Computed values

Formula	Symmetry	Theory	Result
SnInRu$_2$	No. 123	r2SCAN	reflectance at 450 nm 37 %; reflectance at 550 nm 50 %; reflectance at 633 nm 48 %; reflectance at 650 nm 47 %
Fe$_3$Cr$_2$Ge$_2$	No. 160	r2SCAN	elastic constant C$_{11}$ 249 GPa; elastic constant C$_{12}$ 88.7 GPa; elastic constant C$_{13}$ 57.8 GPa; elastic constant C$_{33}$ 166 GPa; elastic constant C$_{44}$ 51.6 GPa; elastic constant C$_{14}$ 37.8 GPa
Ru$_4$CaAs$_{12}$	No. 204	r2SCAN	electric field gradient V$_{zz}$ at Ca 0.00 ×10²¹ V/m²; electric field gradient V$_{zz}$ at Ru 8.06 ×10²¹ V/m²; quadrupole asymmetry parameter for ruthenium 0.00; Ru quadrupolar coupling constant C$_Q$ (absolute value) 89.6 MHz; highest nuclear quadrupole resonance frequency of ruthenium 26.9 MHz; electric field gradient V$_{zz}$ at As -13.4 ×10²¹ V/m²
Cu$_4$Zr$_2$As$_5$	No. 139	r2SCAN	density of states at the Fermi level 0.22 per eV per atom
TaNb4Ni4P4	I4/m	r2SCAN	distance between the nearest nickel and phosphorus atoms 2.20 angstrom; distance between the nearest niobium and phosphorus atoms 2.58 angstrom; distance between the nearest tantalum and phosphorus atoms 2.64 angstrom
Rh$_2$SrSiP	No. 107	r2SCAN	distance between the nearest rhodium and silicon atoms 2.38 angstrom; distance between the nearest rhodium and phosphorus atoms 2.39 angstrom; distance between the nearest strontium and phosphorus atoms 3.18 angstrom
LaIn3Se6	P21/m	r²SCAN+rVV10	average volume per atom 25.6 Å³ per atom
Cs$_3$BF$_6$	No. 36	r2SCAN	distance to the convex hull 55 meV/atom; cohesive energy per atom 4.39 eV per atom; crystal density 3.52 g/cm³
Pt$_9$Mn$_2$Zr	No. 123	r2SCAN	PDOS(E$_F$) of zirconium 4d orbitals per eV per atom of Zr 0.34; PDOS(E$_F$) of manganese 3d orbitals per eV per atom of Mn 0.23; PDOS(E$_F$) of platinum 5d orbitals per eV per atom of Pt 0.76
Cu$_2$Mn$_2$Sr$_3$As$_4$	No. 164	r2SCAN	maximum sphere-projected spin moment 4.06 μ_B
In$_3$CuNa$_4$O$_8$	No. 12	r2SCAN	average volume per atom 12.1 Å³ per atom
AuPdHfSc	No. 216	r2SCAN	average volume per atom 18.7 Å³ per atom
ordered ScGa$_{1.5}$Al$_{0.5}$	No. 194	r2SCAN	computed band gap 0.00 eV
D019 PtCo$_3$	-	r2SCAN	average volume per atom 12.0 Å³ per atom
AuPtCa$_6$	No. 38	r2SCAN	L* (CIELAB colour) 85; CIELAB a* -2; b* 9; C* 10
Ag2InSn	P4/mmm	r2SCAN	average QTAIM charge of Ag -0.14 e; average QTAIM charge of In 0.25 e; average QTAIM charge of Sn 0.03 e